At the r2SCAN on r2SCAN+rVV10 geometries level, reacted GaCl3 (split into ClGa (on Co) and 2 × Cl (on Co)) on clean (0001) surface of cobalt (at a coverage of 1.19/nm²) (remark: other products may be lower) shows a work function (WF) of the surface with the adsorbed species of 5.37 eV.
At the r2SCAN on r2SCAN+rVV10 geometries level, intact adsorbed Si(nPr)(OMe)3 on clean (110) surface of molybdenum (at a coverage of 0.65/nm²) (remark: at best metastable, as a reacted form is lower) shows a work function (WF) of the surface with the adsorbed species of 3.08 eV.